* BaCa₃Se₄ [P4/mmm], (110) facet, 6.1 Å thin film: HSEsol calculated band gap 3.03 eV
* Ca₄AgCuN₂ [Amm2], (010) facet, 5.3 Å thin film: HISS calculated band gap 0.00 eV